First-principles data

## a-HfO2 with a surface OH coverage of 6.7 per nm², tetrakis(dimethylamido)hafnium adsorbed on a full inhibitor layer of benzoic acid (bound by PhCOOH + OH* → C7H5O2* + H2O; 5.0 per nm²), less one molecule per cell,, 1.19 nm² supercell
transition-state theory on HSE06-D3(BJ)//r2SCAN+rVV10 results
remark: not checked against measurements; one patch of a glass that a learned potential made; with estimated vibrations
Arrhenius desorption activation energy of the intact molecule at 250 °C: 0.69 eV
log10 k_des (k_des in s⁻¹) for desorption of the intact molecule at 150 °C: 10.9
log10 k_des (k_des in s⁻¹) for desorption of the intact molecule at 250 °C: 12.5